Computed values

Formula; Symmetry; Case; Functional; Remark; N↑ − N↓ summed over all La atoms [electrons]; N↑ − N↓ summed over all O atoms [electrons]; N↑ − N↓ summed over all Zr atoms [electrons]
hexagonal La₂O₃; #164; Zr–vacancy complex (Zr_La–V_O), 0 charge state, spin-1/2, at the O site with 4 La neighbors at an average distance of 2.39 Å, near-Cs symmetry; r2SCAN on HSE06 geometries; this charge is never the stable one; 0.55; 0.36; 0.08